compound  space group  system  theory  E_vac − EF [eV]
hexagonal Ca3Ag3As2Sb(10-10) surface  P-62m  film 18.7 angstroms in thickness  LDA  2.46